{"formula": "amorphous InGaZnO4 with a low mass density of 5.24 g cm⁻³", "case": "O atom (bonded to 1 Ga and 2 Zn at 1.86 to 1.96 Å), quenched structure 3, no defects", "xc": "r²SCAN with semicore states", "remark": "such values missed their lab check; a learned potential made the glass", "oxygen-17 quadrupolar coupling C_Q [MHz]": 4.40}